Calculated properties

Within HSE, the C_Si-Te_Si associate in diamond cubic silicon [Fd-3m] (charge +1, spin 1/2, about C3v symmetry, nucleus: Te with 3 Si at 2.58 Å, part of the defect, 2.97 Å from the atom with the most spin) (remark: sensitive to the k-mesh; rough, as it's sensitive to the k-mesh; the isotropic part lacks core polarization; in a test radical the isotropic part was over 25% off the all-electron value) is found to have an isotropic ¹²⁵Te hyperfine coupling a of -1462 MHz and an anisotropic ¹²⁵Te hyperfine constant b (A∥ = a + 2b) of -47.8 MHz.